Calculated properties

CuInS$_2$ (Pnma), (100)-oriented surface, slab thickness = 12.8 Å; PBEsol+D3 (remark: doubtful: it includes the strain energy of another functional's geometry); E$_{surf}$: 0.8 J m-2
AuIn2SnBi (P3m1), (11-20) surface, 4.5 Å film; r2SCAN meta-GGA; E$_{surf}$: 0.4 J m-2
tetragonal Na₂SrCoO₄(100) slab (I4̄), d_slab = 8.5 Å; r²SCAN+rVV10 (remark: doubtful: it includes the strain energy of another functional's geometry); E$_{surf}$: 1.0 J m-2
Ag$_2$Co$_3$Cu$_2$ (R3m), (11-20)-oriented surface, slab thickness = 3.9 Å; r2SCAN meta-GGA; E$_{surf}$: 1.6 J m-2
RhZn2Ga (P63/mmc), (0001) surface, 7.9 Å film; PET-OMat-S (machine-learned potential); E$_{surf}$: 0.9 J m-2
TeTi$_2$ (C2/m), (001)-oriented surface, slab thickness = 9.4 Å; DFT (PBEsol); E$_{surf}$: 0.6 J m-2
PdV (P4/mmm), (110)-oriented surface, slab thickness = 5.6 Å; SevenNet-l3i5 (machine-learned potential); E$_{surf}$: 2.0 J m-2
Cd4ZnS5 (Imm2), (100) surface, 8.1 Å film; r2SCAN meta-GGA; E$_{surf}$: 0.4 J m-2
CoHfSi$_2$Zr (I-4m2), (100)-oriented surface, slab thickness = 5.7 Å; PET-OMat-S (machine-learned potential); E$_{surf}$: 1.7 J m-2
Ba4AsSe2 (Cmcm), (110) surface, 8.7 Å film; r²SCAN+SOC (remark: doubtful: it includes the strain energy of another functional's geometry); E$_{surf}$: 0.5 J m-2
Y2PdGa2 (C2/m), (010) surface, 4.3 Å film; r2SCAN meta-GGA; E$_{surf}$: 1.4 J m-2
SSb$_4$Sc$_5$ (I4/mmm), (110)-oriented surface, slab thickness = 8.6 Å; r2SCAN meta-GGA; E$_{surf}$: 0.5 J m-2
Cu$_2$Pt$_2$Y (I4/mmm), (100)-oriented surface, slab thickness = 5.6 Å; DFT (PBEsol); E$_{surf}$: 1.7 J m-2
Hg$_3$Te$_5$Zn$_2$ (I-4m2), (100)-oriented surface, slab thickness = 6.7 Å; r2SCAN meta-GGA; E$_{surf}$: 0.2 J m-2
AgAlY (P-62m), (10-10)-oriented surface, slab thickness = 18.6 Å; WC (remark: doubtful: it includes the strain energy of another functional's geometry); E$_{surf}$: 1.5 J m-2
La8Ag2Al (C2/m), (110) surface, 9.8 Å film; HSE06 hybrid DFT (remark: doubtful: it includes the strain energy of another functional's geometry); E$_{surf}$: 0.9 J m-2
MgTi (P4/nmm), (101)-oriented surface, slab thickness = 8.2 Å; DFT-LDA (remark: doubtful: it includes the strain energy of another functional's geometry); E$_{surf}$: 1.4 J m-2
CoRuY$_2$ (Fm-3m), (110)-oriented surface, slab thickness = 7.1 Å; WC (remark: doubtful: it includes the strain energy of another functional's geometry); E$_{surf}$: 1.8 J m-2
Rb2CdZn2S4 (C2/m), (010) surface, 3.9 Å film; DFT-LDA (remark: doubtful: it includes the strain energy of another functional's geometry); E$_{surf}$: 0.5 J m-2
Cs2CaCd2S4 (C2/m), (010) surface, 6.3 Å film; DFT-LDA (remark: doubtful: it includes the strain energy of another functional's geometry); E$_{surf}$: 0.7 J m-2
BeCdO$_2$ (I-42d), (110)-oriented surface, slab thickness = 9.8 Å; optB86b-vdW (remark: doubtful: it includes the strain energy of another functional's geometry); E$_{surf}$: 1.2 J m-2
L21 AlMnRh$_2$, (110)-oriented surface, slab thickness = 6.3 Å; DFT (PBEsol); E$_{surf}$: 2.3 J m-2
SrZn$_2$ (P6/mmm), (11-20)-oriented surface, slab thickness = 11.1 Å; r²SCAN+SOC (remark: doubtful: it includes the strain energy of another functional's geometry); E$_{surf}$: 0.8 J m-2
HfTi2V2N5 (I4/mmm), (001) surface, 10.6 Å film; r²SCAN+SOC (remark: doubtful: it includes the strain energy of another functional's geometry); E$_{surf}$: 1.3 J m-2